DFT results

According to vdW-DF2, BaLaFeSnO6 (space group Pc, #7) (alternating spin-up and spin-down (001) planes) has a total magnetic moment per atom of 0.00 μ_B/atom.
At the LDA level, C16Co2F24Se8 (space group P-1, #2) (fixed C16Co2F24S8 cell) shows a total magnetic moment per atom of 0.00 μ_B/atom.
According to PBEsol+SOC, RePtSe2Te2 (space group P-3m1, #164) (remark: doubtful: the run may have ended in a false, metastable or unconverged electronic or spin state) has a total magnetic moment per atom of 0.11 μ_B/atom.
According to LDA, V5Te8 (space group C2/m, #12) has a total magnetic moment per atom of 0.59 μ_B/atom.